We ran r2SCAN on r2SCAN+rVV10 geometries on a free-standing (111) film of 5 cation layers cut from polar orthorhombic (Pca21) HfO2 (polar axis c, with 1 × (O²⁻ added on the positive face and O²⁻ taken off on the negative face) per 45 Å² cell) (remark: not checked against measurements) and found that its E_rel of the parent crystal (reference: bulk monoclinic P21/c) is 61.7 meV per cation and its E_vac at the face with positive polarisation charge referenced to E_vac at the face with negative polarisation charge is 0.85 eV.
We ran rev-vdW-DF2//r2SCAN+rVV10 on the reaction Sn (second layer) + Si (top layer) → Sn (top layer) + Si (second layer) (direct exchange between the top two layers; the two bonded atoms swap places directly, with no adatom or vacancy to help) on bare Si(001)-(2×1) surface, biaxial strain +3.0% (surface supercell of 2.51 nm²) (remark: not checked against measurements) and found that its energy barrier is 1.13 eV and its ΔE‡_rev is 1.63 eV.
When interstitial N at the Σ7 (321)[-111] symmetric tilt grain boundary in CsCl-type NiAl (areal solute density 1.09 atoms/nm²) is calculated with LAK + Landauer transport (remark: the same calculation in r2SCAN missed its lab check on pure metals' clean boundaries; may not be converged), the additional specific resistance due to the solute is 0.143 fΩ m², the ASR (area-specific resistance) is 0.934 fΩ m², the mean reflection coefficient for electrons is 49.3 % and the conductance per area from the Landauer formula is 0.5283 ×10¹⁵ S/m².
When hydrolytic Si–N scission mediated by aqueous H3PO4 in a Si(NHSiH3)2(OH)-NHSiH3 cluster representing silicon nitride (3 added explicit waters, c(etchant) = 1 mol/L, along the associative path) is calculated with PBE0-D3(BJ)/SMD//B3LYP-D4 (remark: this method missed its lab check), the reactant-complex free energy at 25 °C, referenced to the free reactants is 24.7 kJ/mol, the ΔG_TS1 relative to the sum of the isolated reactants (Si–O bond making, T = 25 °C) is 49.0 kJ/mol, the relative Gibbs energy of intermediate 1 (adduct, 25 °C, separated reactants = 0) is 14.1 kJ/mol, the free energy of the hydrogen-transfer transition state TS2 with respect to the isolated reactants at 25 °C is 20.4 kJ/mol, the Gibbs free energy of the second intermediate (adduct) relative to the separated reactants at 25 °C is 6.8 kJ/mol and the TS3 free energy referenced to the free reactants (Si-O bond making, 25 °C) is 56.4 kJ/mol.
We ran DD-RSH-CAM on Cr substituting for Te in alpha-tellurium dioxide (remark: a charge may not be stable; this method missed its lab check) and found that its most positive stable charge is 2 e.
When the reaction AlBrCl* → AlBr* + Cl* on Al-terminated Al3Ti(110) is calculated with harmonic transition-state theory on r2SCAN+rVV10//rev-vdW-DF2 (remark: the same calculation in rev-vdW-DF2 missed its lab check on barriers), the log10 k_fwd (s⁻¹) at 200 °C is 8.1, the log10 k_fwd (s⁻¹) at 300 °C is 8.9, the log10 k_fwd (s⁻¹) at 400 °C is 9.5 and the lg(k_rev/s⁻¹) at 300 °C, site-normalised, unit coverages is 12.0.
When the gas-phase reaction SiCl(CH3)3 + Si(OH)(CH3)(OSiH3)2 → Si(CH3)(OSiH3)2(OSi(CH3)3) + HCl (second reactant: a molecular model of a silanol beside a methyl; surface modeled: a low-k organosilicate) is calculated with transition-state theory with Eckart tunneling on ωB97M-V//ωB97X-D3(BJ) (remark: not checked against measurements), the base-10 logarithm of the high-pressure-limit probability of reaction per collision at 100 °C is -21.0, the base-10 logarithm of the high-pressure-limit probability of reaction per collision at 200 °C is -18.1, the base-10 logarithm of the high-pressure-limit probability of reaction per collision at 300 °C is -16.3 and the base-10 logarithm of the high-pressure-limit probability of reaction per collision at 400 °C is -14.9.
We ran r²SCAN on Mn dissolved in Ta2N (ditantalum nitride) in No. 162 (chemical-potential range limited by precipitation of the pure elements or by vacancies forming spontaneously, without other compounds as competing phases) (remark: not checked against measurements) and found that its equilibrium interstitial diffusion activation energy Q in the Ta-rich limit, measured from its lowest-energy site is 5.48 eV and its equilibrium interstitial diffusion activation energy Q in the N-rich limit, measured from its lowest-energy site is 7.02 eV.